DFT results

Within MACE-MPA-0 (machine-learned potential), Ti₂NAs (R3m) (remark: without LO-TO splitting) is found to have a maximum zone-center phonon frequency (no LO-TO splitting) of 534 cm^-1. AlSCl (R3m) was studied in rev-vdW-DF2 (remark: without LO-TO splitting), where its maximum zone-center phonon frequency (no LO-TO splitting) equals 565 cm^-1. ZnBiS2Cl (C2/m) was studied in r²SCAN (remark: without LO-TO splitting), where its maximum zone-center phonon frequency (no LO-TO splitting) equals 327 cm^-1. Within HSEsol, Ta₃V₂ (I4/mmm) (remark: without LO-TO splitting) is found to have a maximum zone-center phonon frequency (no LO-TO splitting) of 235 cm^-1. Ta₄WTi (P4/mmm) was studied in GGA-PBEsol (remark: without LO-TO splitting), where its maximum zone-center phonon frequency (no LO-TO splitting) equals 213 cm^-1. NbRu₃Co₂ (P-6m2) was studied in SevenNet-0 (machine-learned potential) (remark: without LO-TO splitting), where its maximum zone-center phonon frequency (no LO-TO splitting) equals 254 cm^-1. Within MACE-MPA-0 (machine-learned potential), EuMgZnAl (F-43m) (at 1.5 GPa) (remark: without LO-TO splitting) is found to have a maximum zone-center phonon frequency (no LO-TO splitting) of 231 cm^-1. Within r2SCAN+D3(BJ), AlSiS (R-3m) (remark: without LO-TO splitting) is found to have a maximum zone-center phonon frequency (no LO-TO splitting) of 531 cm^-1. Within GGA-PBEsol, Ga₂Al₃P₅ (I-4m2) (remark: without LO-TO splitting) is found to have a maximum zone-center phonon frequency (no LO-TO splitting) of 467 cm^-1. Sc₂RhNi (P4/mmm) (on the lattice of Sc2RhPd) was studied in GGA-PBEsol (remark: without LO-TO splitting), where its maximum zone-center phonon frequency (no LO-TO splitting) equals 275 cm^-1. Within GGA-PBEsol, TaNi₅ (F-43m) (-1.2% uniaxial strain along [111]) (remark: without LO-TO splitting) is found to have a maximum zone-center phonon frequency (no LO-TO splitting) of 472 cm^-1. Rh₂Cu₃ (I4/mmm) was studied in r²SCAN (remark: without LO-TO splitting), where its maximum zone-center phonon frequency (no LO-TO splitting) equals 246 cm^-1.